CaMgF4 (C2/c), (001) slab, 7.8 Å thin film by r2SCAN+D4 -> surface energy σ 0.78 J/m^2
HgSe (mercuric selenide), neutral Se vacancy in a sheet, Hg-rich environment, 32 atoms per supercell by HSE06 -> ΔE_f 0.81 eV
MnNi2, (001) thin film, film thickness ~11 Å, {100}-oriented with respect to the parent cubic axes by PBEsol -> net magnetization 1.46 Bohr magnetons per atom
LaZnNiGe2 (I-4m2), In substituting for Zn, 1 in 5 by SevenNet-0 (machine-learned potential) -> ΔE_sub 0.66 eV
BaRh6Ge4 (P-6m2), neutral Rh-on-Ge antisite (9-fold site), 33-atom cell by r2SCAN -> average outward displacement of the defect's nearest neighbors -0.009 Å, maximum host-atom displacement Δr_max 0.035 Å
MgInBr3 (Pnma), (001) slab, 7.6 Å thin film by LDA (remark: doubtful: it includes the strain energy of another functional's geometry) -> surface energy σ 0.16 J/m^2
FeB-type zirconium monogermanide, (110) slab, 6.8 Å thin film by r2SCAN -> surface energy σ 1.53 J/m^2
Pd6CoAl2 (Fmmm) by PBEsol -> average DOS within approximately ±0.4 eV of the Fermi level 0.761 states/eV per atom, spin polarization ratio near the Fermi energy -53.23 %, maximum spin magnetic moment on a single atom 1.736 μ_B
Ti4CoCu3 (I4mm), neutral Ti vacancy (site 2 of 3), 32-site supercell by HSE12s -> average DOS within approximately ±0.4 eV of the Fermi level 0.549 states/eV per atom
Sn2HgS3 (I4/mmm), (100) surface, 7.9 Å film by PET-OMat-S (machine-learned potential) -> surface energy σ 0.06 J/m^2
Y3RhNi (P2_1/m), (010) slab, 5.9 Å thin film by r2SCAN+rVV10 -> surface energy σ 1.33 J/m^2
Hf2Zr2S3Se5 (P1), Br atom occupying a Se lattice site (site 4 of 5), 1/10 substitution by r2SCAN+D3(BJ) -> ΔE_sub -0.20 eV